{"compound": "gaseous SbOF", "system": "name: fluorooxoantimony", "method": "B2GP-PLYP-D3(BJ)//ωB97X-D3(BJ)", "remark": "not checked against measurements", "vertical IE [eV]": 10.93, "adiabatic ionization energy [eV]": 10.49, "vertical electron affinity (VEA) [eV]": 1.35, "adiabatic electron affinity Eea [eV]": 1.57, "anion VDE [eV]": 1.61}
{"compound": "gaseous InHMeCl", "system": "name: chlorohydrido(methyl)indium", "method": "PBE0-D3(BJ)//ωB97X-D3(BJ)", "remark": "not checked against measurements", "vertical IE [eV]": 9.91, "adiabatic ionization energy [eV]": 9.19, "vertical electron affinity (VEA) [eV]": 0.21, "adiabatic electron affinity Eea [eV]": 0.94, "anion VDE [eV]": 1.82}